First-principles data

amorphous indium-zinc oxide (1:5 In:Zn), In atom (bonded to 6 O at 2.13 to 2.23 Å), defect-free, quenched sample 3
functional: r²SCAN with semicore states
remark: such values missed their lab check, which had only other elements; a learned potential made the glass
nuclear quadrupole interaction constant C_Q(¹¹⁵In): 105 MHz

ordered Hf₀.₅Zr₀.₅O₂ (#7), defect pair of a N-on-O substitution and a Si-on-Hf substitution, polar orthorhombic phase, Hf and Zr in alternate (001) planes, charge +3, at a 3-fold site of O, C1 symmetry, local vibrational mode: the 2nd highest of 2
functional: r2SCAN meta-GGA
remark: its lab check passed, but had no case like this
isotopic shift Δν in the harmonic approximation (³⁰Si relative to ²⁸Si at the Si atom of the defect): -9.1 cm⁻¹
¹⁶O → ¹⁸O isotope shift of the harmonic frequency for an O atom 1.69 Å from the defect Si atom: -16.4 cm⁻¹

Ta2N (P-31m), Zn on Ta's site
functional: RPBE on r²SCAN geometries
remark: not checked against measurements
Zn impurity formation energy, referenced to bulk Zn and bulk Ta: 2.18 eV

amorphous indium-gallium oxide (1:1 In:Ga), Ga atom (bonded to 4 O; 3.38 Å from the defect) at an O vacancy holding two H (charge 0; as two H on metals; the missing O was bonded to 3 Ga; nearest metals Ga at 1.6 Å, Ga at 2.1 Å, Ga at 2.4 Å, In at 3.3 Å and Ga at 3.4 Å)
functional: r2SCAN meta-GGA
remark: such values missed their lab check; a learned potential made the glass; includes a lasting rearrangement of the glass
⁷¹Ga quadrupole coupling C_Q (eQV_zz/h): 13.1 MHz
asymmetry parameter of the nuclear quadrupole interaction: 0.86

4H-SiC, W-on-C substitution, 4H polytype, hexagonal (h) C site, charge +2, W relaxed off the site, like an interstitial beside a vacancy, no free-carrier scattering, 1e20 defects/cm³, averaged over directions
functional: PBEsol (partly with r²SCAN force constants) + T-matrix and Boltzmann transport
remark: the same calculation in r2SCAN missed its lab check on dopants that give free carriers; the defect's scattering is probably a little low; from a small supercell, whose images affect the defect strongly
lattice thermal conductivity κ_L at room temperature including only the force-constant perturbation of the defect: 136 W/(m·K)

amorphous phase of In-Ga-Zn-O with 1:1:2 cation stoichiometry, Ga atom (neighbours O at 1.83, 1.84 and 1.84 Å; H at 1.63 Å; nearest metal Zn at 3.10 Å; 1.63 Å from the defect) at an O vacancy holding one H (charge +1; as H on metal; the missing O was bonded to 2 Ga and 1 Zn; nearest metals Ga at 1.8 Å, Zn at 2.2 Å, Ga at 2.9 Å, Zn at 3.1 Å and Zn at 3.2 Å)
functional: LAK ΔSCF on r²SCAN geometries
remark: not checked against measurements; a learned potential made the glass; includes a lasting rearrangement of the glass; without the cell's charged background, about 0.2 eV higher per unit of positive charge
ΔBE(Ga 2p) relative to the Ga mean in the defect-free film: 0.22 eV

a shorted capacitor of wurtzite Al0.67Sc0.33N (0001) between Ir-ended IrAl(001) electrodes, 8 cation planes thick, ordered alloy with zigzag chains of the rarer cation, CsCl-type IrAl strained to fit the film, abrupt single-domain model, polarized from bottom to top, with one N moved from the film's outermost layer into the electrode at the bottom interface, one per 83 Å², neutral cell
functional: r²SCAN+rVV10
remark: not checked against measurements; the electrode is strained by up to 5.7%
net energy of relocating that N atom into the electrode: 3.44 eV
Bader electron transfer from the defect to the bottom electrode atoms: -0.24
Bader electron transfer from the defect to the top electrode atoms: -0.09
Q_Bader (moved N): -1.98 e
penetration depth of the moved N into the electrode, measured from its first metal plane: 1.36 Å

B-Nb₂O₅ (#15), La-on-Nb substitution
functional: HSE06 hybrid DFT
remark: less sure for a partly filled d or f shell; the host's gap is unsure
transition level (0/-2) above E_v: 1.70 eV
transition level (0/-2) below E_c: 2.38 eV

wurtzite GaN alloyed with Ca and Zr at 16.7% and 16.7% of the cation sites, respectively, (0001) film at 0% biaxial strain, one quasi-random Ga32Ca8Zr8N48 cell, lowest unconstrained path found for polarization reversal in 48 formula units
functional: DFT (PBEsol)
remark: not checked against measurements
polarization switching barrier: 63.0 meV per formula unit

polar orthorhombic (Pca21) ZrO₂ with Sr on 6.25% of the cation sites and Nb on 12.5% of the cation sites, stress-free, one quasi-random Zr26Nb4Sr2O64 cell
functional: HSE06 hybrid DFT
remark: not checked against measurements
calculated band gap E_g (counting any defect levels): 4.73 eV

unfunctionalized TiN(100), ordered monolayer of the alcohol C4H10O (R-OH → RO* + ½ H2, R = butyl), 3.2 molecules per nm², 2 per cell
functional: optB88-vdW on rev-vdW-DF2 geometries
remark: this kind of calculation missed its lab check; such changes were mostly too negative; noisy by about 0.05 eV
work function difference (coated minus uncoated): 0.06 eV

an O vacancy holding one H in amorphous In-Y oxide (In:Y = 5:1)
functional: HSE06 (relaxed in HSE06)
remark: a learned potential made the glass; not checked against measurements; in r2SCAN it would probably ionise first at some sites
site-to-site standard deviation of the minimum single-hop barrier from metal-bound H to a hydroxyl, q = +1: 0.38 eV
standard deviation over sites of the lowest single-hop migration barrier for H moving between metal atoms, charge state +1: 0.73 eV

zincblende Ge₀.₅Si₀.₅ (#216), W-on-Si substitution, ordered model, charge -1, 1 unpaired electron, no free-carrier scattering
functional: HSE06 (partly with r²SCAN force constants) + T-matrix and Boltzmann transport
remark: the same calculation in r2SCAN missed its lab check on dopants that give free carriers; leaves out scattering by the defect's spin or reorientation; from a small supercell, whose images affect the defect strongly; the real, disordered material conducts heat much less well; the force constants are rough
phononic thermal conductivity at room temperature with 1 × 10¹⁷ defects per cubic centimeter: 131 W/(m·K)
κ_lat(300 K) at a defect concentration of 1×10¹⁸ cm⁻³: 119 W/(m·K)
κ_lat(300 K) at a defect concentration of 1×10¹⁹ cm⁻³: 80.8 W/(m·K)
phonon thermal conductivity at room temperature and a defect density of 1 × 10²⁰ cm⁻³: 35.1 W/(m·K)
lattice thermal conductivity (LTC) with 1 × 10^21 defects/cm^3 at room temperature: 11.2 W/(m·K)

gaseous Pt(OH)(dmap), name: (1-dimethylamino-2-propoxo)(hydroxo)platinum
functional: binary-encounter-Bethe (BEB) theory on Hartree-Fock orbitals with an ωB97M-V threshold
remark: not checked against measurements
σ_ion (total, electron impact, 8 eV): 0.0254 Å²
σ_ion (total, electron impact, 10 eV): 0.379 Å²
σ_ion (total, electron impact, 12 eV): 1.05 Å²
σ_ion (total, electron impact, 15 eV): 2.88 Å²
σ_ion (total, electron impact, 20 eV): 7.49 Å²
σ_ion (total, electron impact, 30 eV): 15.0 Å²

adsorbed HCOOH on β-Ga₂O₃(010) after fluorination to 2.9 terminal plus 8.7 bridging F per nm², coverage 0.73 per nm², intact
functional: r²SCAN+rVV10
remark: not checked against measurements; the surface is metastable, as it has a lower form
adsorption energy (negative if bound): -1.68 eV

wurtzite AlN(0001) capacitor with short-circuited Pt(111) electrodes, 8 cation planes thick, fcc Pt strained to fit the film, abrupt single-domain model, with 1 N removed and 1 O added for each outermost cation at its top interface, polarized toward the top interface, at the interface that the polarization points toward
functional: r²SCAN+rVV10
remark: not checked against measurements; an electrode reconstructed
2D density of Al(film)···Pt(electrode) close contacts: 28.0 per nm²
minimum Al(film)–Pt(electrode) interatomic distance d_min: 2.32 Å
mean separation of film Al and electrode Pt atoms in contact across the interface: 2.43 Å